DFT results

Within PET-MAD-S 1.6 (machine-learned potential), Hf3NbCN2 [Imm2] is found to have a volume of 13.1 Å^3/atom.